Calculated properties

We ran r2SCAN+rVV10 on monoclinic Tl₂USnSe₄ [P2/m] and found that its shortest U–Se bond length is 2.80 Å, its shortest Sn–Se bond length is 2.97 Å and its shortest Tl–Se bond length is 3.23 Å.

When orthorhombic Zr₃NiIr₂Zn₂Ga [Amm2] is calculated with DFT (r2SCAN), the shortest Ni–Ga bond length is 2.43 Å, the shortest Ni–Zn bond length is 2.49 Å, the shortest Ir–Zn bond length is 2.72 Å and the shortest Zr–Ir bond length is 2.76 Å.

We ran DFT (r2SCAN) on monoclinic La₈Ga₂Sb [C2/m] and found that its shortest La–Ga bond length is 3.13 Å, its nearest-neighbour La–La distance is 3.19 Å and its shortest La–Sb bond length is 3.33 Å.

When Sc4Pd2AuZn [R-3m] is calculated with DFT (r2SCAN), the shortest Sc–Pd bond length is 2.78 Å, the shortest Sc–Au bond length is 2.88 Å and the shortest Sc–Zn bond length is 2.88 Å.

When monoclinic K₃Ce₂NpN₆ [C2/m] is calculated with DFT (r2SCAN), the shortest Np–N bond length is 2.13 Å, the shortest Ce–N bond length is 2.39 Å and the shortest K–N bond length is 2.90 Å.

When monoclinic Ba₅P₅I₃ [C2/m] is calculated with r2SCAN+rVV10, the nearest-neighbour P–P distance is 2.15 Å, the shortest Ba–P bond length is 3.02 Å and the shortest Ba–I bond length is 3.47 Å.

We ran DFT (r2SCAN) on cubic Nb₃W₅ [Im-3m] and found that its shortest Nb–W bond length is 2.78 Å and its nearest-neighbour W–W distance is 2.78 Å.

We ran DFT (r2SCAN) on MnFe [Cm] and found that its nearest-neighbour Fe–Fe distance is 2.44 Å and its nearest-neighbour Mn–Mn distance is 2.53 Å.

When triclinic Ca₂B₈O₁₅ [P-1] is calculated with DFT (r2SCAN), the shortest B–O bond length is 1.34 Å, the nearest-neighbour O–O distance is 1.50 Å and the shortest Ca–O bond length is 2.31 Å.

We ran DFT (r2SCAN) on orthorhombic KNaP₃ [Fmmm] and found that its nearest-neighbour P–P distance is 2.15 Å, its shortest Na–P bond length is 3.02 Å and its shortest K–P bond length is 3.32 Å.

When monoclinic Pt₈GaSi₂ [C2/m] is calculated with DFT (r2SCAN), the shortest Pt–Si bond length is 2.39 Å and the shortest Pt–Ga bond length is 2.46 Å.

When monoclinic Tl₂SrZrSe₄ [P2/m] is calculated with r2SCAN+rVV10, the shortest Zr–Se bond length is 2.68 Å, the shortest Sr–Se bond length is 3.01 Å and the shortest Tl–Se bond length is 3.15 Å.

When monoclinic NiCu [Cm] is calculated with DFT (r2SCAN), the nearest-neighbour Ni–Ni distance is 2.44 Å and the nearest-neighbour Cu–Cu distance is 2.46 Å.

When tetragonal Hf₂Fe₂RhIrAl₂ [P-4m2] is calculated with DFT (r2SCAN), the shortest Fe–Al bond length is 2.65 Å, the shortest Hf–Fe bond length is 2.65 Å, the shortest Hf–Rh bond length is 2.65 Å and the shortest Ir–Al bond length is 2.65 Å.

We ran DFT (r2SCAN) on orthorhombic YNi₄As [Cmmm] and found that its shortest Ni–As bond length is 2.41 Å and its shortest Y–Ni bond length is 2.77 Å.

When monoclinic GeMoTe₆ [C2/m] is calculated with r2SCAN+rVV10, the shortest Ge–Mo bond length is 2.64 Å, the shortest Ge–Te bond length is 2.71 Å, the shortest Mo–Te bond length is 2.81 Å and the nearest-neighbour Te–Te distance is 2.86 Å.

When orthorhombic Cs₂LiPbBr₅ [Cmc2₁] is calculated with r2SCAN+rVV10, the shortest Li–Br bond length is 2.44 Å, the shortest Pb–Br bond length is 2.91 Å and the shortest Cs–Br bond length is 3.48 Å.

We ran r2SCAN+U on tetragonal Rb₂NaFeOF₅ [I4mm] and found that its shortest Fe–O bond length is 1.66 Å, its shortest Fe–F bond length is 1.91 Å, its shortest Na–F bond length is 2.28 Å and its shortest Rb–F bond length is 2.94 Å.

When orthorhombic perovskite lanthanum titanium oxynitride [Imma] is calculated with DFT (r2SCAN), the shortest Ti–O bond length is 1.98 Å, the shortest Ti–N bond length is 2.02 Å and the shortest La–N bond length is 2.44 Å.

We ran DFT (r2SCAN) on tetragonal RhIr₂Ga₄ [I4/mmm] and found that its shortest Ir–Ga bond length is 2.58 Å and its shortest Rh–Ga bond length is 2.58 Å.

We ran DFT (r2SCAN) on tetragonal CaSc₄Zn₅ [P4/mmm] and found that its shortest Sc–Zn bond length is 2.83 Å and its shortest Ca–Zn bond length is 3.15 Å.

We ran r2SCAN+U on rhombohedral Mn₃Sn₂V(PO₄)₆ [R3] and found that its shortest P–O bond length is 1.50 Å, its shortest Mn–O bond length is 1.82 Å, its shortest V–O bond length is 1.83 Å and its shortest Sn–O bond length is 2.08 Å.

We ran DFT (r2SCAN) on tetragonal Ba₄RhO₆ [I4/mmm] and found that its shortest Rh–O bond length is 1.99 Å and its shortest Ba–O bond length is 2.66 Å.

When cubic V₂WRu [Fm-3m] is calculated with DFT (r2SCAN), the shortest V–Ru bond length is 2.62 Å and the shortest V–W bond length is 2.62 Å.